Task: estimate the r2SCAN meta-GGA result for MnGaGe in P4/nmm (AFM, alternating (001) planes).
Answer: density of states within about 0.4 eV of the Fermi level 0.468 states/eV per atom, largest spin moment on one atom 3.212 μB and energy relative to the ferromagnetic start 1.68 meV per Mn atom
In experiments on MnGaGe (Cu2Sb type, P4/nmm), the ordered moment is 1.66 μB (for Mn, M(I) site).

Task: estimate the rev-vdW-DF2 result for Sn5S7 in P-3m1 (-1.6% biaxial strain in the (0001) plane).
Answer: density of states within about 0.4 eV of the Fermi level 0.420 states/eV per atom and mean in-plane stress, positive in tension -1.478 GPa

Task: estimate the BLYP result for Ca$_{8}$InN$_{4}$ in R$\bar{3}$m (remark: doubtful: the average over energy may be far from the value at the Fermi level itself, and can even change the other way).
Answer: density of states within about 0.4 eV of the Fermi level 0.388 states/eV per atom

Task: estimate the r2SCAN meta-GGA result for Ru$_{6}$Al$_{2}$GaB$_{6}$ in C2/m (lattice parameters set to Fe$_{6}$Al$_{2}$GaB$_{6}$ values).
Answer: density of states within about 0.4 eV of the Fermi level 0.472 states/eV per atom

Q: What does optB88-vdW give for IrP in Pnma?
A: The density of states within about 0.4 eV of the Fermi level is 0.378 states/eV per atom.

Task: estimate the vdW-DF result for CrNi$_{2}$ in Pnma.
Answer: density of states within about 0.4 eV of the Fermi level 1.239 states/eV per atom

Task: estimate the DFT-LDA result for MnSnSe$_{4}$ in P2/m (90° spin spiral).
Answer: density of states within about 0.4 eV of the Fermi level 0.497 states/eV per atom and largest spin moment on one atom 2.416 μB

Task: estimate the optB88-vdW result for ordered HfSe$_{1.75}$Te$_{0.25}$ in P3m1 (lattice parameters set to Pt$_{4}$Se$_{7}$Te values).
Answer: density of states within about 0.4 eV of the Fermi level 0.194 states/eV per atom

Task: estimate the DFT (PBEsol) result for Hf$_{5}$Ga$_{3}$ in P6$_{3}$/mcm ((0001) plane strained biaxially by +1.6%).
Answer: density of states within about 0.4 eV of the Fermi level 0.839 states/eV per atom, energy relative to the unstrained cell 8.425 meV/atom and mean in-plane stress, positive in tension 4.365 GPa

Task: estimate the r2SCAN-L result for Ti$_{3}$GaC$_{2}$ in P6$_{3}$/mmc.
Answer: density of states within about 0.4 eV of the Fermi level 0.301 states/eV per atom

Q: What does rVV10 give for WReS2Te2 in Cm?
A: The density of states within about 0.4 eV of the Fermi level is 0.240 states/eV per atom.

Q: What does r2SCAN meta-GGA give for ordered Pd$_{5}$Se$_{0.5}$S$_{3.5}$ in P1 (under uniaxial strain of +1% in the [010] direction)?
A: The density of states within about 0.4 eV of the Fermi level is 0.420 states/eV per atom, the energy relative to the unstrained cell is 0.478 meV/atom and the uniaxial stress, positive in tension is 0.901 GPa.

Q: What does DFT (PBEsol) give for Cu2CoO3 in Pmmn?
A: The density of states within about 0.4 eV of the Fermi level is 0.731 states/eV per atom, the spin polarisation near the Fermi level is -36.39 % and the largest spin moment on one atom is 2.383 μB.

Task: estimate the r2SCAN meta-GGA result for Fe$_{2}$Rh$_{5}$Cu in I4/mmm.
Answer: density of states within about 0.4 eV of the Fermi level 1.041 states/eV per atom and largest spin moment on one atom 3.197 μB

Task: estimate the DFT (PBEsol) result for V6Ru7 in R-3m (-1.5% uniaxial strain along [0001]).
Answer: density of states within about 0.4 eV of the Fermi level 1.114 states/eV per atom, energy relative to the unstrained cell 3.181 meV/atom and uniaxial stress, positive in tension -4.476 GPa

Q: What does HISS give for TaNbNi$_{2}$Si$_{2}$ in Pmn2$_{1}$ (under 12 GPa)?
A: The density of states within about 0.4 eV of the Fermi level is 0.346 states/eV per atom.